Calculated properties

α-cristobalite SiO2(101) with 4.9 Si-CH3 per nm², etch step (*O)3Si(CH3) + HF(g) → (*O)3SiF + CH4(g) (HF replacing CH3), surface unit cell of 1.63 nm²
functional: r2SCAN+rVV10
remark: this method missed its lab check on barriers
activation barrier relative to the adsorbed state: 1.92 eV
ETS − E_separated reactants: 1.45 eV
reverse activation energy from the adsorbed products: 3.21 eV

H-covered Si(001)-2×1, strained by +1.5% in its plane, reaction SiCl2(g) + H* → SiHCl2* (insertion in a surface bond) at a surface Si atom, 2.44 nm² cell
functional: HSE06-D3(BJ)//r2SCAN+rVV10
remark: not checked against measurements
activation barrier relative to the adsorbed state: 0.76 eV
ETS − E(separated reactants): -0.20 eV
Ea,rev: 1.99 eV
overall barrier height, largest energy difference between any state and a later, higher one: 0.76 eV

a-MoO3 with 4.1 OH/nm² (Mo native oxide model), reaction Mo(NtBu)2(NMe2)2 → Mo(NtBu)2(NMe2)* + NMe2* (Mo(NtBu)2(NMe2)2 = bis(tert-butylimido)bis(dimethylamido)molybdenum), 1.46 nm² surface unit cell
functional: optB88-vdW//r2SCAN+rVV10
remark: r2SCAN+rVV10 missed its lab check on barriers; an electron probably moves on adsorption; from a constrained structure, not a true saddle; its electronic state is in doubt; one patch of a glass that a learned potential made; the adsorbed molecule is an ion
activation energy from the adsorbed state: 0.74 eV

clean Si0.5Ge0.5(001)-2×1, reaction GeH4(g) → GeH3* + H* (dissociative adsorption) at the two atoms of one dimer (bare Si and bare Si), 2.46 nm² cell
functional: r2SCAN+rVV10
remark: this method missed its lab check on barriers; one random arrangement of the alloy
activation barrier relative to the adsorbed state: 0.33 eV
ETS − E(separated reactants): -0.06 eV
Ea,rev: 2.28 eV

(110) surface of niobium carrying 7.3 F per nm² on the terrace, etch step *NbF3 + *F → NbF4(g) (the Nb is an adatom, and takes F from the terrace), surface unit cell of 1.23 nm²
functional: rev-vdW-DF2//r2SCAN+rVV10
remark: not checked against measurements; the saddle may be that of another motion
E_act: 0.29 eV
reverse activation energy from the adsorbed products: 0.35 eV

pristine Ru(0001), reaction thiophene → C4H3S* + H* (by C-H scission), 1.01 nm² surface unit cell
functional: r2SCAN+rVV10
remark: this method missed its lab check on barriers
activation energy from the adsorbed state: 0.82 eV
energy of the transition state with respect to the separated reactants: -2.13 eV

Cl-terminated Si(001)-(2×1) under −1.5% biaxial strain, reaction C (second layer) + Si (top layer) → C (top layer) + Si (second layer) (direct exchange between the top two layers; the two bonded atoms swap places directly, with no adatom or vacancy to help), surface cell area 2.29 nm²
functional: HSE06-D3(BJ)//r2SCAN+rVV10
remark: not checked against measurements
E_act: 3.54 eV
backward barrier from an intermediate: 2.17 eV

pristine Mo(110), reaction Mo(PhEt)2 → C16H19Mo* + H* (by C-H scission; Mo(PhEt)2 = bis(ethylbenzene)molybdenum) at a full inhibitor layer of 3-hexyne (bound by hexyne → C6H9* + ½ H2; 3.3 per nm²), less one molecule per cell,, 1.54 nm² surface unit cell
functional: optB88-vdW//r2SCAN+rVV10
remark: not checked against measurements
activation energy from the adsorbed state: 0.97 eV

a-Al2O3 (7.2 OH/nm²), reaction PhSH → SPh* + H* (by S-H scission; PhSH = benzenethiol), 1.11 nm² surface unit cell
functional: HSE06-D3(BJ)//r2SCAN+rVV10
remark: r2SCAN+rVV10 missed its lab check on barriers; one patch of a glass that a learned potential made; the slab has a lower form
activation energy from the adsorbed state: 0.75 eV
energy of the transition state with respect to the separated reactants: -0.46 eV

pristine Cu(111), reaction BuSH → SBu* + H* (by S-H scission; BuSH = butanethiol), 0.88 nm² surface unit cell
functional: RPBE//r2SCAN+rVV10
remark: r2SCAN+rVV10 missed its lab check on barriers
activation energy from the adsorbed state: 0.56 eV
energy of the transition state with respect to the separated reactants: 0.78 eV

α-AlF3(01-12) with a single AlF3 ad-unit, ligand transfer F* + Al(CH3)3 → CH3* + AlF(CH3)2, which hands CH3 to the added Al atom (originally bonded to 5 F), surface unit cell of 1.92 nm²
functional: ωB97M-V//r2SCAN+rVV10
remark: r2SCAN+rVV10 missed its lab check on barriers; a higher saddle may lie on the way; much of the barrier may be the way back from a partly reacted state; the barrier may be largely the molecule's release from another site
activation barrier relative to the adsorbed state: 1.52 eV
ETS − E_separated reactants: -0.37 eV
reverse activation energy from the adsorbed products: 2.09 eV
effective barrier including desorption, defined as the largest rise from any state to a later state: 2.11 eV

otherwise H-covered Ge(001)-2×1, reaction PH3(g) → PH2* + H* (dissociative adsorption) at the two atoms of one dimer (bare Ge and bare Ge), 2.56 nm² cell
functional: rev-vdW-DF2//r2SCAN+rVV10
remark: r2SCAN+rVV10 missed its lab check on barriers
activation barrier relative to the adsorbed state: 0.83 eV
ETS − E(separated reactants): 0.02 eV
Ea,rev: 1.36 eV

clean TiN(100) surface, reaction Si2Cl6 → Si(SiCl3)Cl2* + Cl*, 1.16 nm² surface unit cell
functional: r2SCAN+rVV10
remark: this method missed its lab check on barriers; a lower path may exist; an unconfirmed saddle; the adsorbed molecule has a nearly broken bond
activation energy from the adsorbed state: 0.13 eV

NH2/NH-terminated amorphous Si3N4 (4.3 NH2/nm², 4.3 NH/nm²), reaction N-H* + Ta(NtBu)(NMe2)3 → N-Ta(NtBu)(NMe2)2* + HNMe2 (Ta(NtBu)(NMe2)3 = (tert-butylimido)tris(dimethylamido)tantalum), 1.16 nm² surface unit cell
functional: optB88-vdW//r2SCAN+rVV10
remark: r2SCAN+rVV10 missed its lab check on barriers; crowded by its periodic images; its edge-sharing tetrahedra may be unusually reactive; one patch of a glass that a learned potential made; the slab has a lower form
activation energy from the adsorbed state: 0.57 eV
energy of the transition state with respect to the separated reactants: -0.78 eV

a-HfO2 (6.7 OH/nm²), reaction C3H9Si* + H2O → C3H10OSi + H* at a full inhibitor layer of methoxytrimethylsilane (bound by SiMe3(OMe) + H* → SiC3H9* + CH4O; 2.5 per nm²), 1.19 nm² surface unit cell
functional: r2SCAN+rVV10
remark: this method missed its lab check on layers' densities and losses; one patch of a glass that a learned potential made
activation energy from the adsorbed state: 2.12 eV
energy of the transition state with respect to the separated reactants: 1.11 eV
final-state energy with products adsorbed, relative to reactants at infinite separation: -0.28 eV
reaction energy to the fully separated products, referenced to the separated reactants: 0.43 eV
ΔE_des (gaseous product): 0.71 eV

InP (001) (clean, 2x4 mixed-dimer reconstruction), reaction AsH3(g) → AsH2* + H* (dissociative adsorption; AsH2 goes to the In atom and H to the P atom) at the two atoms of one dimer (bare In and bare P), surface cell area 2.77 nm²
functional: rev-vdW-DF2//r2SCAN+rVV10
remark: r2SCAN+rVV10 missed its lab check on barriers
activation barrier relative to the adsorbed state: 0.81 eV
ETS − E(separated reactants): 0.41 eV
Ea,rev: 1.32 eV

amorphous-phase Zr2Al2O7, reaction Al-O + NH3 → Al-NH2 + H-O of one molecule with one Al-O bond, scission of one typical 1.78 Å bond, first shell of attacked Al: 5 O, of departing O: 2 Al + 1 Zr, O-centered angles involving this bond 95° and 136°
functional: r2SCAN on r2SCAN+rVV10 geometries
remark: barely checked against measurements; a learned potential made the glass; other bonds change too; probably about 0.2 eV too low, to judge by coupled cluster on molecules; the search is unsure in glasses with a metal; the attacked bond doesn't fully break
reaction barrier measured from the molecule's most stable state beside the bond: 1.02 eV

amorphous WO3 slab with a surface OH density of 4.1 per nm², modeling the native oxide on tungsten, reaction HfCp2Me2 → Hf(C5H5)2Me* + Me* (HfCp2Me2 = bis(cyclopentadienyl)dimethylhafnium), 1.46 nm² surface unit cell
functional: optB88-vdW//r2SCAN+rVV10
remark: r2SCAN+rVV10 missed its lab check on barriers; one patch of a glass that a learned potential made
activation energy from the adsorbed state: 0.62 eV
energy of the transition state with respect to the separated reactants: -0.49 eV

H-covered (0001) surface of AlN, reaction GeH4(g) + H* → GeH3* + H2(g) (exchange with a surface group; the molecule's H atom bonds to the surface group's H atom, and the rest of the molecule stays on the surface) at a surface Al atom, H adatoms at 0.75 per surface atom, 1.00 nm² cell
functional: RPBE//r2SCAN+rVV10
remark: not checked against measurements
activation barrier relative to the adsorbed state: 1.02 eV
ETS − E(separated reactants): 0.65 eV
reverse activation energy from the adsorbed products: 1.14 eV

β-ZrF4(100) with one added ZrF4 unit, ligand transfer F* + TiCl4 → Cl* + TiFCl3, which hands Cl to the added Zr atom (originally bonded to 6 F), surface unit cell of 1.54 nm²
functional: ωB97M-V//r2SCAN+rVV10
remark: r2SCAN+rVV10 missed its lab check on barriers; a higher saddle may lie on the way; a lower path may exist; the saddle may be that of another motion
activation barrier relative to the adsorbed state: 0.21 eV
ETS − E_separated reactants: -0.94 eV
backward barrier from an intermediate: 0.09 eV
effective barrier including desorption, defined as the largest rise from any state to a later state: 1.21 eV